First-principles data

When the Mg-In compound MgIn₂ (space group I4₁/amd, no. 141) is calculated with r2SCAN, the average volume per atom is 23.8 Å3/atom.